- interstitial H in a non-crystalline In-Ga-Zn mixed oxide (In:Ga:Zn = 2:1:2 by moles of metal), O of the OH group coordinated to 2 In + 1 Ga, avg. of 3 sites, ε$_{F}$ at CBM, vs. 1/2 H$_{2}$: DFT-HSE06 (remark: a learned potential made the glass; not checked against measurements) formation energy (charge +1) -1.11 eV
- SiFI/NiSi(111) with mixed Ni/Si termination: r2SCAN+rVV10//rev-vdW-DF2 (remark: the same calculation in rev-vdW-DF2 missed its lab check; the surface itself rearranges; an adsorbate has partly split) formation energy (against HF(g), SiH4(g), HI(g) and H2(g)) -3.38 eV
- F on O's site in amorphous In2O3, at an O site originally bonded to In at 2.09 Å, In at 2.14 Å, In at 2.21 Å, In at 2.27 Å, Fermi level at the conduction band minimum, against ½F2 and ½O2: HSE06 (relaxed in HSE06) (remark: a learned potential made the glass; not checked against measurements; one site in one model) formation energy (charge +1) -1.51 eV
- Sc(cyclo[CCHCHCHCH]) adsorbed on Al/Sc-terminated Al3Sc(111) precovered with 13.8 Al per nm², supercell area of 1.16 nm²: rev-vdW-DF2 (remark: this method missed its lab check on clean surfaces; the surface itself rearranges) formation energy (against Sc(s), CH4(g) and H2(g)) 4.23 eV, change in adsorption energy from the clean surface (positive if weaker) 0.11 eV
- CHCHCHCHCCHC/Ru(10$\bar{1}$1): rev-vdW-DF2 (remark: this method missed its lab check) formation energy (against CH4(g) and H2(g)) 5.30 eV
- Ti(CH3NCH2)(N(CH3)2)3 adsorbed on Si-terminated C54-TiSi2(111): rev-vdW-DF2 (remark: this method missed its lab check) formation energy (against Ti(s), CH4(g), NH3(g) and H2(g)) 4.51 eV
- amorphous gallium zinc oxide (Ga:Zn = 1:2 in atomic ratio) with interstitial fluorine, site of a threefold-coordinated fluoride anion at charge -1, F bound to Ga at 1.95 Å and Zn at 2.09 and 2.41 Å, E$_{F}$ at the bottom of the conduction band, with respect to ½F$_{2}$: DFT-HSE06 (remark: a learned potential made the glass; not checked against measurements; one site in one model) formation energy (charge -1) -3.71 eV
- atomic O adsorbed on Ni-terminated δ-Ni2Si(100) (axes b < a < c): RPBE//rev-vdW-DF2 (remark: the same calculation in rev-vdW-DF2 missed its lab check) formation energy (against H2O(g) and H2(g)) 0.05 eV
- Mo(PF$_{3}$) adsorbed on the Mo/N-terminated (001) surface of β-Mo$_{2}$N: r2SCAN+rVV10//rev-vdW-DF2 (remark: the same calculation in rev-vdW-DF2 missed its lab check) formation energy (against Mo(s), HF(g), PH3(g) and H2(g)) -0.94 eV
- interstitial F in amorphous In-Ga-Zn oxide (In:Ga:Zn = 10:1:1), at a site where it rests at charge -1 as a fluoride ion, with F bonded to In at 2.24 Å, Zn at 2.40 Å, In at 2.51 Å, In at 2.64 Å, Fermi level at the conduction band minimum, against ½F2: HISS (remark: a learned potential made the glass; not checked against measurements; one site in one model) formation energy (charge -1) -3.86 eV
- CH$_{2}$C/Ti$_{5}$Si$_{3}$(0001) with mixed Si/Ti termination: r2SCAN+rVV10//rev-vdW-DF2 (remark: the same calculation in rev-vdW-DF2 missed its lab check; run without spin, with rev-vdW-DF2's change with spin added; the program warned about an electronic state) formation energy (against CH4(g) and H2(g)) 1.48 eV
- atomic H adsorbed on Rh(111) precovered with 11.9 H per nm², 1.01 nm² cell: RPBE//rev-vdW-DF2 (remark: the same calculation in rev-vdW-DF2 missed its lab check on clean surfaces) formation energy (against H2(g)) -0.30 eV, change in adsorption energy from the clean surface (positive if weaker) 0.07 eV
- interstitial H2O (molecular or as 2 OH) in a-In-Ga-Zn-O with In:Ga:Zn = 4:1:1, mean over sites beside voids, Fermi level at the conduction band minimum, against water vapour: DFT-r2SCAN (remark: a learned potential made the glass; not checked against measurements, and a related check on crystals missed; without dispersion) formation energy (charge 0, as two hydroxyls) -1.40 eV, formation energy (charge 0, as a whole molecule) -0.80 eV
- SiBr$_{2}$N(CH$_{3}$)$_{2}$ on the Si-terminated (110) surface of Mo$_{3}$Si: r2SCAN+rVV10//rev-vdW-DF2 (remark: the same calculation in rev-vdW-DF2 missed its lab check) formation energy (against CH4(g), NH3(g), SiH4(g), HBr(g) and H2(g)) -1.90 eV
- interstitial O in amorphous In-Ga-Zn oxide (In:Ga:Zn = 1:3:6), at a site where it rests at charge 0 as a peroxide ion, with O bonded to Zn at 1.97 Å, In at 2.19 Å, and O bonded to Ga at 1.86 Å, Zn at 2.13 Å, Zn at 2.23 Å, Fermi level at the conduction band minimum, against ½O2: DFT-HSE06 (remark: a learned potential made the glass; not checked against measurements, and a related check on crystals missed; a single hole may be bound too weakly; one site in one model; a lower form of another sort isn't counted) formation energy (charge -1) -0.35 eV
- SiCl$_{3}$* on Si-terminated tetragonal MoSi$_{2}$(112) with F* preadsorbed at 16.9 nm⁻², supercell area of 1.24 nm²: RPBE//rev-vdW-DF2 (remark: the same calculation in rev-vdW-DF2 missed its lab check on clean surfaces; the surface itself rearranges; the layer rearranges into a higher form than its reference, and a lower one may exist; may include a further rebuilding of the surface) formation energy (against HCl(g), SiH4(g) and H2(g)) -0.23 eV